First-principles data

At the HSE06 hybrid DFT level, trigonal CsKNaSb [P-3m1] (-4.5% uniaxial strain along [11-20], other dimensions held) shows a computed direct gap Eg,dir of 0.978 eV, an energy difference ΔE with respect to the unstrained lattice of 8.261 meV/atom and a uniaxial normal stress (compression negative) of -1.469 GPa.

According to GLLB-SC, WCl6 [R-3] (at 4 GPa) has a computed direct gap Eg,dir of 2.520 eV.

According to v2-sregTM, trigonal Ti2ZrS4Se2 [P3m1] (+1% biaxial strain in the (0001) plane) (remark: doubtful: the gap is so narrow that the bands may be crossed or inverted) has a computed direct gap Eg,dir of 0.179 eV.

At the WC level, tetragonal Rb2SeCl4I2 [I4/m] shows a computed direct gap Eg,dir of 1.853 eV.

According to HSE06 hybrid DFT, monoclinic Na2Ga2S2TeSe [Pm] has a computed direct gap Eg,dir of 2.085 eV.

According to HSE06 hybrid DFT, tetragonal Ba2ZnO2ClBr [I4mm] has a computed direct gap Eg,dir of 4.196 eV.

According to r2SCAN+D3(BJ), tetragonal vanadium pentafluoride [P4/n] (at 1.5 GPa) has a computed direct gap Eg,dir of 3.778 eV.

At the DFT (PBEsol) level, tetragonal Ga2AlAs3 [I-4m2] shows a computed direct gap Eg,dir of 0.834 eV.